SrCrGe (No. 129) by AM05 (remark: not the ground state; doubtful: it includes the strain energy of another functional's geometry) -> ΔEf -0.1 eV atom⁻¹
ZrTiN₂ (No. 59) by PET-MAD-S 1.6 (machine-learned potential) -> ΔEf -1.9 eV atom⁻¹